We ran r2SCAN + transition-state theory with a kT/h prefactor on regular Al-O bond near the a-Al2O3/a-In3GaZn2O8 interface (0.1 Å into the amorphous In3GaZn2O8 from interface 1, total charge 0, reaction: Al-O + H2 → Al-H + H-O) (remark: one path at one site in one model; not checked against measurements) and found that its log10 of the zero-point-corrected forward rate per second (at 125 °C) is -16.4, its log10 of the zero-point-corrected forward rate per second (at 400 °C) is -4.2, its log10 of the zero-point-corrected reverse rate per second (at 125 °C) is 0.6 and its log10 of the zero-point-corrected reverse rate per second (at 400 °C) is 5.9.
We ran r2SCAN+rVV10 on a surface Cu atom (bonded to H and 9 Cu; level with the adsorbate-free surface's top heavy atom; one of 2 alike) beside the adsorbed product of the step SiH4 → SiH3* + H* on uncovered (111) face of copper (coverage 1.14 per nm²) (remark: the product may have lower forms) and found that its bond length Cu-H is 1.71 Å, its shortest bond length Cu-Cu is 2.49 Å and its longest bond length Cu-Cu is 2.55 Å.
When Zn substituting for Co in Co1 Si2 (Fm-3m) is calculated with RPBE + defect scattering theory (remark: not checked against measurements), the residual resistivity in the dilute limit is 2.83 μΩ cm per at.%.
We ran r²SCAN on GaN, layered hexagonal, buckling suppressed by constraint, cation-site dopants Zn (4.17%) and Hf (4.17%) (stress-free, one quasi-random Ga44Zn2Hf2N48 cell) (remark: not checked against measurements) and found that its lattice constant a is 3.323 Å and its lattice constant c is 4.749 Å.
We ran r2SCAN on r2SCAN+rVV10 geometries on a Si atom (bonded to N and 3 C) of intact adsorbed SiMe3(NMe2) on bare Ir(111) (coverage 0.98 per nm²) and found that its Bader charge of Si (ground state) is 2.83 e, its Bader charge of Si (with the core hole, counting its charge) is 2.03 e and its adsorbate's gain of Bader electrons with the core hole (which overstates the charge transfer) is 0.39.
We ran PBEsol on rescaled r2SCAN geometries (VASP) on Be substituting for Ga at an intrinsic stacking fault (ISF) on (111) in Ga1 P1 (F-43m) (charge -1, relative to its site in the bulk on the polar fault's lower-energy side) (remark: not checked against measurements; uncertain by about 0.005 eV from the potential step across the fault) and found that its site energy (0.4 Å from the fault's middle towards the cation face, in hexagonal stacking) is 0.041 eV, its site energy (2.8 Å from the fault's middle towards the anion face, in hexagonal stacking) is 0.034 eV and its site energy (5.9 Å from the fault's middle towards the anion face, in cubic stacking) is 0.005 eV.
When a freestanding [111]-oriented nanowire, 0.84 nm in diameter, of Al1 Co1 (Pm-3m) (24 atoms per repeat, as Al12Co12) is calculated with GGA-PBEsol (remark: this method missed its lab check on elements' work functions), the work function is 4.66 eV.
When interstitial H in amorphous In-Ga-Zn-O with an In:Ga:Zn atomic ratio of 1:1:4 is calculated with HSE06 (relaxed in HSE06) (remark: a learned potential made the glass; not checked against measurements; the RPA puts such levels lower in energy; some of its traps are shallow in r2SCAN, and may ionise in a larger cell), the standard deviation over sites of the transition level (+1/-1) is 0.21 eV and the standard deviation over sites of the transition level (+1/-1, after any downhill hop at each charge) is 0.23 eV.
We ran HSE06 + Boltzmann transport with a constant mean free path on Chevrel-type CdMo6Se8 (r2SCAN structure) (remark: the same calculation in r2SCAN missed its lab check) and found that its ordinary weak-field Hall coefficient at 295 K (negative if electron-like) (field along a) is 6.59 ×10⁻¹⁰ m³/C, its ordinary weak-field Hall coefficient at 295 K (negative if electron-like) (field along c) is 12.1 ×10⁻¹⁰ m³/C and its ordinary weak-field Hall coefficient at 295 K (negative if electron-like) (averaged over directions) is 8.44 ×10⁻¹⁰ m³/C.
We ran optB86b-vdW on r2SCAN geometries on vacancy-mediated Al diffusion in N1 Nb2 (P-31m) (on Nb's site, paired with a vacancy of Nb) (remark: not checked against measurements; activation energies built on it missed their lab check) and found that its migration barrier (within the (001) plane) is 2.98 eV, its upper bound on the migration barrier (in all three dimensions) is 3.34 eV and its top of the highest hop in which the guest moves (above the lowest guest-vacancy pair) is 1.24 eV.
When Na2Ca2Ta3O10 (I4/mmm) (r2SCAN structure) is calculated with GGA-PBEsol, the mean Fermi velocity is 6.27 ×10⁵ m/s.
We ran r2SCAN ΔSCF on r2SCAN+rVV10 geometries on a C atom (bonded to 3 H and C; one of 4 alike) of intact adsorbed SiH3(NiPr2) on bare NiSi(010), in the setting Pnma, whose b is the shortest axis (coverage 0.89 per nm²) (remark: not checked against measurements; the thin slab distorts; the surface is metastable, as it has a lower form) and found that its core-level C 1s binding-energy shift (relative to C bonded to 3 H and C in gaseous SiH3(NiPr2), after adding the adsorbate-free surface's work function) is -0.82 eV, its initial-state part of the C 1s shift (relative to C bonded to 3 H and C in gaseous SiH3(NiPr2), after adding the adsorbate-free surface's work function) is 1.46 eV and its final-state (screening) part of the C 1s shift (relative to C bonded to 3 H and C in gaseous SiH3(NiPr2), after adding the adsorbate-free surface's work function) is -2.28 eV.
We ran r2SCAN with HSE06 band edges on Pt on Zn's site in ZnInGaO4 (R3m) (in the growth that favours it most, with chemical potentials relative to the elements of 0 eV for Pt and -2.03 eV for Zn) (remark: the defect may not keep this charge in a larger cell; an unsure finite-size correction; not checked against measurements) and found that its formation energy with Fermi level at valence band top (charge +4) is -1.31 eV.
We ran PBEsol ΔSCF on r2SCAN+rVV10 geometries on a P atom (bonded to 2 Ru and 2 Al of the surface) of reacted PCl3 (split into P (on Al and Ru) and 3 × Cl (on Al and Ru)) on clean RuAl(110) (coverage 1.00 per nm²) (remark: its lab check passed, but had no case like this; other products may be lower) and found that its core-level P 2p3/2 binding energy (from the Fermi level, calibrated to one measured line) is 128.72 eV.
When the reaction MoO2Cl2* → MoOCl2* + O* on Si-terminated tetragonal MoSi2(112) precovered with 7.3 O per nm² (1.24 nm² cell) is calculated with RPBE//rev-vdW-DF2 (remark: the layer has a lower arrangement that the search missed; the surface itself rearranges; may include a further rebuilding of the surface; only an estimate, as no saddle converged), the energy of the transition state relative to the gas-phase reactant is -1.22 eV.
When S substituting for Al at the metastable form of the coincidence interface of Al-terminated θ-CuAl2(001) with Ta-terminated WC-type TaN(0001) (one solute atom per 1.08 nm², matched at 3:15 surface cells, rotated by 15°, TaN strained by 0.1% and -3.7%) is calculated with RPBE (remark: the same calculation in r2SCAN missed its lab check; an idealized interface, with no sites tried inside the TaN; the clean interface may be only metastable; the fracture surfaces are metastable; the conductor would break within itself first), the Rice-Wang change in the work of separation per solute atom (negative if embrittling) (solute on the CuAl2 fracture surface) is -2.28 eV.
When gaseous GaMe2(OSiH3) (name: dimethyl(siloxo)gallium) is calculated with ωB97M-V//ωB97X-D3(BJ) (remark: not checked against measurements), the vertical ionization energy is 9.94 eV, the adiabatic ionization energy is 9.16 eV, the adiabatic electron affinity is 0.25 eV and the anion vertical detachment energy is 1.30 eV.
When an isolated system of one neutral boron atom and one neutral zirconium atom (lowest electronic state found, head-on collision, by centre-of-mass energy) is calculated with scalar-relativistic ωB97M-V (remark: not checked against measurements), the distance of closest approach (at 1000 eV) is 0.376 Å and the distance of closest approach (at 3000 eV) is 0.2303 Å.
We ran transition-state theory on CCSD(T)//PBE0-D3(BJ) on the gas-phase reaction SnH3Ph → SnH2 + C6H6 (remark: not checked against measurements) and found that its log10 of the high-pressure rate constant in s⁻¹ (200 °C) is -10.7, its log10 of the high-pressure rate constant in s⁻¹ (300 °C) is -6.6 and its log10 of the high-pressure rate constant in s⁻¹ (400 °C) is -3.7.
When the gas-phase formation of RhH(CO)2 and AlH2Cl from RhCl(CO)2 and AlH3 via ligand exchange is calculated with CCSD(T)//ωB97X-D3(BJ) (remark: not checked against measurements), the reaction enthalpy at 298 K is -79.8 kJ/mol.
We ran HSE06 ΔSCF on r2SCAN+rVV10 geometries on an N atom (bonded to 3 Si, and to Hf of the surface) of intact adsorbed trisilylamine on hydroxylated monoclinic HfO2(-111), with 2.3 terminal OH and 2.3 bridging OH per nm² (coverage 0.76 per nm²) (remark: its lab check passed, but had no case like this) and found that its core-level N 1s binding energy (from the vacuum level of the adsorbate-free surface, calibrated to one measured line) is 402.41 eV.
When the gas-phase reaction ZrCp2Me2 + H2O → ZrCp2Me(OH) + CH4 is calculated with CCSD(T)//PBE0-D3(BJ) (remark: not checked against measurements; the barrier from the reactants' complex may be much higher), the activation enthalpy at 298 K (one step, from separated reactants) is 23.2 kJ/mol.
We ran ωB97M-V//r2SCAN+rVV10 with a CCSD(T) cluster correction on the reaction SiH3(g) + H* → SiH4(g) (abstraction by a radical) at a surface Si atom on H-covered Si(001)-2×1 (2.36 nm² cell) (remark: r2SCAN+rVV10 missed its lab check on barriers; a barrierless path may exist) and found that its activation barrier (from the adsorbed state) is 0.24 eV, its transition-state energy (relative to the separated reactants) is -0.02 eV, its reverse barrier (from the adsorbed products) is 0.72 eV and its overall barrier (largest rise from any state to a later one, desorption included) is 0.28 eV.
We ran r2SCAN+rVV10 on r2SCAN geometries on an interstitial Na atom in hydrogenated amorphous carbon (a-C:H) containing 36 at.% H (charge +1, Fermi level at mid-gap, mean over cells' lowest sites) (remark: not checked against measurements; the glass is a bond-switching model) and found that its solution energy (against bulk Na) is -0.03 eV and its solution energy (against a free Na atom) is -1.16 eV.